Computed values

formula, symmetry, case, theory, remark, result
low-cristobalite SiO2(101) (single-silanol coverage: 4.9 nm⁻²), -, "band of the bend of OH bonded to Si (the lower in wavenumber of 2 such; one mode per cell) at the reacting site after the step O-HfI3* + H2S → O-HfI2(SH)* + HI (earlier: HfI4 binds at O-H and loses I as HI), 1.6 nm² supercell", DFT-PBEsol, not checked against measurements; the product may have lower forms, "infrared intensity (per cell, field normal to the surface) 76 km/mol"
oxidation of SiF3-H at its Si-H bond by NH3-containing aqueous H2O2, -, stepwise oxidation by 1 molar preassociated etchant with 3 added explicit waters, ωB97M-V/SMD//B3LYP-D4, "this method missed its lab check; the change with temperature is unreliable; probably too high, as this functional overestimates saddles with a long O-O bond", "Gibbs energy barrier at 80 °C (largest rise from the reactants or any minimum reached first, even off the path) 88.3 kJ/mol; log10 of the Eyring rate per bond in s⁻¹ (80 °C, 1 mol/L of preassociated etchant) -0.2"
the aqueous oxidation of the Ge-H bond of Ge(SiH3)3-H (a cluster model of SiGe) by H2O2 with NH3, -, "3 further explicit waters, etchant at 1 mol/L, its parts already together, one-step oxidation", ωB97M-V/SMD//B3LYP-D4, this method missed its lab check, electronic energy of the reactant complex relative to the separated reactants -25.7 kJ/mol; electronic energy of the product complex relative to the separated reactants -378.0 kJ/mol
"Mg-substituted hexagonal MoSi2(10-11) (one Mo site, 1.7 Å below the Si-terminated surface)", -, Mg moves off-site on relaxation, BEEF-vdW on rescaled rev-vdW-DF2 geometries, the same calculation in rev-vdW-DF2 missed its lab check on pure metals, "substitution energy (Mg taken from solid Mg, Mo returned to solid Mo) 1.57 eV; segregation energy (from the like site 4.6 Å deep, negative if this site is favored) -1.17 eV"
amorphous In-Ga oxide (In:Ga = 1:1), -, "O atom (bonded to 3 In and 1 Ga; 3.54 Å from the defect) at an O vacancy holding one H (charge -1; as H on metal; the missing O was bonded to 3 In and 1 Ga; nearest metals Ga at 1.5 Å, In at 2.4 Å, In at 2.4 Å, In at 2.5 Å and Ga at 3.6 Å)", DFT-r2SCAN, "not checked against measurements; a learned potential made the glass; it may ionize in a larger cell; metals trap two of the electrons, and in HSE06 such forms are almost never as stable as charge +1; without the cell's charged background, about 0.2 eV higher per unit of positive charge; with the core hole its sign may differ", initial-state O 1s binding-energy shift (relative to its element's mean in the defect-free film) 0.14 eV; initial-state O 1s binding-energy shift (relative to the same atom without the defect) -0.50 eV
AlCl adsorbate on Rh(100), -, -, detailed balance with unit sticking on optB88-vdW//rev-vdW-DF2, the same calculation in rev-vdW-DF2 missed its lab check on binding energies, log10 of the desorption rate constant in s⁻¹ (200 °C) -23.0; log10 of the desorption rate constant in s⁻¹ (300 °C) -16.3; log10 of the desorption rate constant in s⁻¹ (400 °C) -11.6
amorphous 3:2:1 indium-gallium-zinc oxide, -, "O atom (bonded to 2 In and 1 Ga at 1.89 to 2.16 Å), non-defective cell, melt-quench realization 8", DFT-r2SCAN, such values missed their lab check; a learned potential made the glass, quadrupole coupling C_Q of ¹⁷O 3.83 MHz; field-gradient asymmetry η 0.27
monoclinic Ga2O3, -, "S_O, O sublattice position coordinated by 3 Ga atoms, mean separation 1.91 Å, total spin magnetization 1 μB (charge state +3), 0 μB (charge state +2)", HISS, one charge is never the lowest (negative U); this method missed its lab check, transition level above valence band (+3/+2) 1.09 eV; transition level below conduction band (+3/+2) 4.30 eV
Ge, -, "O_i-Ga_Ge associate, at the measured lattice, charge -1, C1 but nearly Cs symmetry, local vibrational mode: the highest of 2, an asymmetric Ge-O-Ge stretch", DFT-r2SCAN, -, "harmonic wavenumber 827 cm-1; harmonic wavenumber (64-site cell, one k-point) 822 cm-1; harmonic wavenumber (¹⁸O in place of ¹⁶O at the defect's O) 784 cm-1"
La_Mo in free-standing monolayer 2H-MoTe2, -, -, DFT-HSE06, such values missed their lab check, transition level above valence band (+1/0) -0.15 eV; transition level below conduction band (+1/0) 1.72 eV; transition level relative to the vacuum level (+1/0) -5.37 eV; transition level above valence band (0/-1) 0.73 eV; transition level below conduction band (0/-1) 0.84 eV; transition level relative to the vacuum level (0/-1) -4.49 eV
clean Ag(111), -, "ordered monolayer of the sulfonic acid C8H18O3S (R-SO3H → RSO3* + ½ H2, R = octyl), Γ = 4.63 molecules nm⁻², 1/cell", rev-vdW-DF2, -, number of gauche bonds in the tails 0 per cell; mean number of bonds to the surface 3 per molecule; mean bond length from the molecule's O to the surface's Ag 2.32 Å
monoclinic ZrO2, P21/c, "Cl on O's site next to Ta on Zr's site, charge +1, spin 1/2, on the O site with 3 Zr at a mean 2.09 Å, about C1 symmetry, nucleus: Ta with 6 O at 2.03 to 2.20 Å and 1 Cl at 2.37 Å, part of the defect and with the most spin", r2SCAN on HSE06 geometries, -, net spin on the atom (in its Voronoi cell) 0.585 electrons
a C vacancy near the interface of nitrided SiO2 on the polar faces of 4H-SiC, -, "3.8 Å into the 4H-SiC from interface 1, the Si face, (0001), of 4H-SiC against nitrided SiO2, at a site bonded to 4 Si", TASK, one site in one model; the same calculation in HSE06 missed its lab check, effective correlation energy U (charge +1) 0.16 eV; effective correlation energy U (charge 0) 1.02 eV; effective correlation energy U (charge -1) -0.33 eV
beta-Si3N4, -, "Si_N-Al_Si associate, charge +1, spin 1/2, on the N site with 3 Si at a mean 1.73 Å, about C1 symmetry, nucleus: Si with 1 N at 1.92 Å, 2 Si at 2.21 Å and 1 Al at 2.49 Å, part of the defect and with the most spin", DFT-HSE06, this charge is never the stable one, net spin on the atom (in its Voronoi cell) 0.478 electrons; net s spin on the atom (in its PAW sphere) 0.033 electrons; net p spin on the atom (in its PAW sphere) 0.218 electrons; net d spin on the atom (in its PAW sphere) 0.004 electrons
Si_3≡Si• near SiO2 on Si0.75Ge0.25(001) strained to the Si lattice, -, "0.8 Å into the Si0.75Ge0.25 from interface 2, total charge 0, reaction: Si-F → bare Si + F in a nearby bond", HISS, one path at one site in one model; the bonds that change differ from those named; not checked against measurements, forward barrier 2.80 eV
"NH/TiN(111) (1 ML, bulk-continuation N sites)", -, "surface N atom (bonded to 2 H and 3 Ti; donating an H bond to Cl, donating an H bond to N; 0.2 Å above the adsorbate-free surface's top heavy atom) beside intact adsorbed AlMe2Cl, adsorbate coverage of 1.08 per nm²", RPBE ΔSCF on r2SCAN+rVV10 geometries, "its lab check passed, but had no case like this; an idealized termination; a bond of the surface opens", "core-level N 1s binding energy (from the Fermi level, calibrated to one measured line) 397.93 eV; core-level N 1s binding-energy shift (relative to the substrate's own line) 0.71 eV"
adsorbed Rh2 cluster on the basal plane of monolayer 1T-PtSe2, -, "most stable cluster geometry obtained, surface reaction not included", r2SCAN+rVV10, this method missed its lab check; rests on an intact structure that is metastable against reacting with the surface, binding energy per atom against isolated adatoms (positive if bound) 0.16 eV; energy to detach one atom as an isolated adatom 0.32 eV
W(CH3)6* dissociation to W(CH2)(CH3)5* + H* on the (112) face of Si-terminated tetragonal WSi2 carrying 3.2 N(CH3)2 per nm², -, 1.24 nm² surface supercell, RPBE//rev-vdW-DF2, the clean surface's value is doubtful, "energy of the transition state less that on the clean surface, both relative to the gas 0.60 eV"
α-Al2O3, -, "Zr_Al, overall spin moment 0 μB when the defect charge is +1, 1 μB when it is 0", DD-r2SCAN, "the carrier changes its orbital on the way; such barriers missed their lab check, and real ones can be far lower", Marcus capture barrier (electron capture at charge +1) 0.65 eV
the gas-phase ligand exchange Pt(MeCp)(CH3)3 + Al(C2H5)3 → Pt(C2H5)(MeCp)(CH3)2 + Al(C2H5)2(CH3), -, -, ωB97M-V//ωB97X-D3(BJ), -, Eckart tunneling factor at the highest transition state (100 °C) 1; Eckart tunneling factor at the highest transition state (200 °C) 1; Eckart tunneling factor at the highest transition state (300 °C) 1; Eckart tunneling factor at the highest transition state (400 °C) 1
tetragonal SrTiO3, -, "Tc_Ti, overall spin moment 0 μB when the defect charge is +3, 1 μB when it is +2", DFT-r2SCAN, depends on the cell's size; may include a distortion of the host itself; such values missed their lab check, emission width at 0 K (electron capture at charge +3) 0.47 eV
homogeneous gas reaction in which Pt(CH2CHCH2)2 oxidatively adds N2H4 to afford Pt(CH2CHCH2)2(NH2)2, -, -, ωB97X-D3(BJ), -, Hirshfeld charge on the Pt in the first reactant 0.27 e; N-N distance (reacting bond in the second reactant) 1.42 Å; N-N Mayer bond order (reacting bond in the second reactant) 1.08; Hirshfeld charge on the N at the reaction site in the second reactant -0.23 e
amorphous In-Ga oxide (In:Ga = 1:5), -, "O atom (bonded to 3 Ga; 3.51 Å from the defect) at an O vacancy (charge +2; the missing O was bonded to 3 Ga; nearest metals Ga at 1.7 Å, Ga at 2.1 Å, Ga at 2.2 Å, Ga at 2.5 Å and Ga at 3.3 Å)", DFT-r2SCAN, such values missed their lab check; a learned potential made the glass, quadrupole coupling C_Q of ¹⁷O 4.81 MHz; field-gradient asymmetry η 0.81
amorphous Ga-Zn oxide (Ga:Zn = 5:1), -, "Ga atom (bonded to 5 O at 1.88 to 1.99 Å), defect-free, quenched sample 6", HSE06 on r2SCAN geometries, such values missed their lab check; a learned potential made the glass, quadrupole coupling C_Q of ⁷¹Ga 15.3 MHz
non-crystalline In-Ga oxide of metal composition In:Ga = 2:1, -, "In atom (bonded to 6 O; 2.69 Å from the defect) at two interstitial H from a split H2 (charge 0; as one H on metal and a hydroxyl; the metals nearest to either H are In at 1.7 Å, Ga at 2.5 Å, In at 2.7 Å, In at 2.8 Å and In at 3.0 Å)", LAK on r2SCAN geometries, "such values missed their lab check, which had only other elements; a learned potential made the glass", quadrupole coupling C_Q of ¹¹⁵In 157 MHz
diffusion of the substitutional Si–V_Ru complex along the [1-10]-axis Σ3 (112) symmetric tilt grain boundary of RuAl (CsCl type), -, -, DFT-PBEsol, "not checked against measurements; the defect's lowest form includes an antisite, and might come apart", segregation energy from the same defect in bulk RuAl (negative if bound) -1.34 eV
"H-covered GaAs(110) at a coverage of 17.7 H atoms/nm², starting from the clean surface", -, "removal of one surface atom as GaH3(g), surface unit cell of 1.35 nm²", HSE06//r2SCAN+rVV10, "not checked against measurements; a rebuilt layer, which a real surface needn't reach; an upper bound", "removal energy (at the easiest site found, with any ligands taken from the surface) 2.38 eV"
amorphous 3:1:2 indium-gallium-zinc oxide, -, "Zn atom (neighbours O at 1.91, 2.01 and 2.05 Å; H at 1.67 Å; nearest metal Zn at 2.66 Å; 1.67 Å from the defect) at an O vacancy with one H 4.0 Å away (charge -1; as H on metal; the missing O was bonded to 2 In and 2 Zn; the metals nearest to the vacant site are In at 1.3 Å, In at 1.7 Å, In at 2.8 Å, Zn at 3.8 Å and Ga at 3.8 Å)", LAK ΔSCF on r2SCAN geometries, "not checked against measurements; a learned potential made the glass; metals trap two of the electrons, and in HSE06 such forms are almost never as stable as charge +1; without the cell's charged background, about 0.2 eV higher per unit of positive charge", core-level Zn 2p binding-energy shift (relative to its element's mean in the defect-free film) 0.12 eV
"SiO2 on InGaZnO4 (both amorphous, model 2)", -, "O atom (bonded to 1 Ga at 1.85 Å, 1 Zn at 2.01 Å and 1 In at 2.13 Å; 3.1 Å from the defect's centre; 4.5 Å into the amorphous InGaZnO4 from the interface) at an O vacancy with added F (charge +1; 1.9 Å into the amorphous InGaZnO4 from the interface) in a stack", DFT-HSE06, one small model of the interface, intrinsic-atomic-orbital (IAO) charge of O (ground state) -0.93 e
a-HfO2 between two TiN(001) contacts, -, N atom (bonded to 6 Ti at 2.05 to 2.20 Å; bonded to the added Ti; in the electrode's outer plane) at Ti on Hf's site (2.1 Å into the amorphous HfO2 from the electrode's outer plane) in a stack, r2SCAN ΔSCF, "atoms' shifts narrowly missed their lab check; one small model of the interface; the stack has a lower, rebuilt form", "core-level N 1s binding energy (from the Fermi level, calibrated to one measured line) 397.36 eV; core-level N 1s binding-energy shift (relative to the mean line inside the electrode without the defect) 0.23 eV"
gas-phase reaction ReCp(C2Me2)(CO)2 → ReCp(C2Me2)(CO) + CO, -, C2Me2: 2-butyne, a collision-limit estimate on r2SCAN-D4//PBE0-D3(BJ), not checked against measurements, log10 of an upper bound on the high-pressure rate constant in s⁻¹ (200 °C) -0.7; log10 of an upper bound on the high-pressure rate constant in s⁻¹ (300 °C) 2.6
amorphous In-Zn oxide (In:Zn = 2:1), -, "In atom (bonded to 6 O; 3.84 Å from the defect) at an O vacancy (charge +2; the missing O was bonded to 3 In and 1 Zn; nearest metals In at 2.0 Å, Zn at 2.4 Å, In at 2.5 Å, In at 2.6 Å and Zn at 3.2 Å)", DFT-r2SCAN, "such values missed their lab check, which had only other elements; a learned potential made the glass", quadrupole coupling C_Q of ¹¹⁵In 177 MHz; field-gradient asymmetry η 0.21